When a single Zn adatom on suspended single-layer 1H-MoS2 in which one vertical S pair is replaced by O is calculated with r2SCAN+rVV10 (remark: not checked against measurements), the barrier to cross the sheet from its landing position is 4.89 eV.